PBEsol predicts that ZrNbSi2Bi2 in P4mm (-1.2% uniaxial strain parallel to [001]) has an atomic volume of 19.9 Å³/atom.
HSE06 predicts that AuPd3 in Cmmm (remark: doubtful: it relaxed to a cell whose proportions differ from the given one's by over 8%) has an atomic volume of 15.6 Å³/atom.